Calculated properties

Calculations on Sr3Mo2O9 (strontium molybdenum oxide) (space group No. 167) with LDA yield an atomic volume of 12 A^3/atom.
With r²SCAN, we obtain for Ag5CuSn2 (space group Pmm2) (+1.5% uniaxial strain along [100]) a calculated band-gap energy of 0.0 eV.
Calculations on FeAu2Ni4 intermetallic (space group No. 166) with MACE-MPA-0 (machine-learned potential) (remark: without LO-TO splitting) yield an ω_max(Γ) of 262 1/cm.
Calculations on Pd3NiGe4 (palladium nickel germanide) (space group No. 6) with PBE yield an atomic volume of 16 A^3/atom.